r2SCAN+rVV10 run on clean ruthenium (0001) surface, reaction Hf(MeCp)2Me(OMe) → C14H19HfO* + H* (by C-H scission; Hf(MeCp)2Me(OMe) = methoxo(methyl)bis(methylcyclopentadienyl)hafnium) at a full inhibitor layer of aniline (bound by aniline → C6H6N* + ½ H2; 1.9 per nm²), less one molecule per cell,, in-plane cell area 1.57 nm² (remark: an unconfirmed saddle; other bonds change too) finished: length of the reacting C–H bond in the transition-state structure = 1.54 Å, length of the reacting H–Ru bond in the transition-state structure = 1.64 Å, length of the reacting C–Ru bond in the transition-state structure = 2.08 Å
r2SCAN+rVV10 run on clean copper (111) surface, reaction HfCp(NMe2)3 → C11H22HfN3* + H* (by C-H scission; HfCp(NMe2)3 = (cyclopentadienyl)tris(dimethylamido)hafnium) at a full inhibitor layer of diethyl sulfide (bound by Et2S → C4H9S* + ½ H2; 2.7 per nm²), less one molecule per cell,, in-plane cell area 1.48 nm² (remark: an unconfirmed saddle) finished: length of the reacting C–H bond in the transition-state structure = 2.01 Å, length of the reacting H–Cu bond in the transition-state structure = 1.78 Å, length of the reacting C–Cu bond in the transition-state structure = 3.03 Å
r2SCAN+rVV10 run on clean tungsten (110) surface, reaction HfCp(NMe2)3 → C11H22HfN3* + H* (by C-H scission; HfCp(NMe2)3 = (cyclopentadienyl)tris(dimethylamido)hafnium) at a full inhibitor layer of trimethoxy(propyl)silane (bound by Si(nPr)(OMe)3 → SiC5H13O2* + CH2O* + ½ H2; 2.0 per nm²), in-plane cell area 1.48 nm² (remark: the inhibitors move aside, over an unknown barrier) finished: length of the reacting C–H bond in the transition-state structure = 1.70 Å, length of the reacting H–W bond in the transition-state structure = 1.84 Å, length of the reacting C–W bond in the transition-state structure = 2.71 Å